First-principles data

With r2SCAN, we obtain for the (11-20) surface of Mg4IrPtIn2 (space group P-6m2) (6.9 Å film) (remark: doubtful) a density of states within about 0.2 eV of the Fermi energy of 0.569 states/eV per atom.

Calculations on EuHgPb (space group P63mc) with PBEsol (remark: doubtful: the average over energy may be far from the value at the Fermi level itself, and can even change the other way) yield a density of states within about 0.2 eV of the Fermi energy of 0.872 states/eV per atom and a DOS spin polarization near EF of 84.54 %.

Calculations on the (110) HfAu₅ surface (space group C2/m, No. 12) (14.4 Å film) with PBEsol yield a density of states within about 0.2 eV of the Fermi energy of 0.436 states/eV per atom.

With r2SCAN, we obtain for LaPtAlSi₂ (space group I4mm, No. 107) a density of states within about 0.2 eV of the Fermi energy of 0.329 states/eV per atom.

Calculations on the (100) BaFeCoP₂ surface (space group I-4m2, No. 119) (7.4 Å film) with PBEsol yield a density of states within about 0.2 eV of the Fermi energy of 0.737 states/eV per atom, a DOS spin polarization near EF of -20.40 % and a largest atomic spin magnetic moment of 1.560 Bohr magnetons.

With PBEsol, we obtain for a (110)-oriented film of NbRh₂Al (about 8 Å thick) a density of states within about 0.2 eV of the Fermi energy of 0.839 states/eV per atom.

With r2SCAN, we obtain for the (110) Sc₅PdGa₄ surface (space group P4/mmm, No. 123) (4.7 Å film) a density of states within about 0.2 eV of the Fermi energy of 1.122 states/eV per atom.

With HSE06, we obtain for BaZn₂Bi₂ (space group P-3m1, No. 164) a density of states within about 0.2 eV of the Fermi energy of 0.047 states/eV per atom.

With PBEsol, we obtain for the (11-20) surface of Nb4AuSiC2 (space group P-6m2) (6.3 Å film) a density of states within about 0.2 eV of the Fermi energy of 0.565 states/eV per atom.

Calculations on the (100) UCu₂Ge₂ surface (space group I4/mmm, No. 139) (7.9 Å film) with PBEsol yield a density of states within about 0.2 eV of the Fermi energy of 1.665 states/eV per atom, a DOS spin polarization near EF of 68.38 % and a largest atomic spin magnetic moment of 2.488 Bohr magnetons.

With LDA, we obtain for the (001) cubic chromium mononitride surface (18.2 Å film) (remark: not the ground state) a density of states within about 0.2 eV of the Fermi energy of 1.280 states/eV per atom, a DOS spin polarization near EF of 63.65 % and a largest atomic spin magnetic moment of 2.289 Bohr magnetons.

Calculations on the (001) Ta₂Pd₄Au₃ surface (space group C2/m, No. 12) (16.3 Å film) with MS1 yield a density of states within about 0.2 eV of the Fermi energy of 0.451 states/eV per atom.

With LDA, we obtain for a sheet of V2Sn3S10 (space group C2/m) (2 layers) a density of states within about 0.2 eV of the Fermi energy of 0.435 states/eV per atom, a DOS spin polarization near EF of 35.42 % and a largest atomic spin magnetic moment of 0.825 Bohr magnetons.

Calculations on the (010) TiRh₂ surface (space group Pnma, No. 62) (8.2 Å film) with LDA yield a density of states within about 0.2 eV of the Fermi energy of 0.797 states/eV per atom.

With PBEsol, we obtain for the (110) Mg₄In₃ surface (space group Immm, No. 71) (7.8 Å film) (remark: doubtful) a density of states within about 0.2 eV of the Fermi energy of 0.402 states/eV per atom.

With TM, we obtain for a two-dimensional structure of 1T-tantalum carbosulfide (space group P-3m1, No. 164) (1 layer) a density of states within about 0.2 eV of the Fermi energy of 0.281 states/eV per atom.